Formula	Symmetry	Theory	Mean atomic volume [A^3/atom]
Mg3PdCu intermetallic	P2_13	r2SCAN+rVV10	16.8